| Compound | System | Method | Remark | N_contacts/A for O(film)–Pd(electrode) [per nm²] | Shortest O(film)–Pd(electrode) distance [Å] | Average O(film)–Pd(electrode) contact distance [Å] | N_contacts/A for Zr(film)–Pd(electrode) [per nm²] | Shortest Zr(film)–Pd(electrode) distance [Å] | Average Zr(film)–Pd(electrode) contact distance [Å] |
|---|---|---|---|---|---|---|---|---|---|
| polar orthorhombic ZrO2(111) thin film (space group Pca2_1) with palladium (111) top and bottom electrodes shorted together | 6 cation planes thick, fcc Pd strained to fit the film, abrupt single-domain model, polarization counted from cubic fluorite, at the interface that the polarization points toward | r2SCAN+rVV10 | not checked against measurements | 6.6 | 2.06 | 2.11 | 30.6 | 2.86 | 3.32 |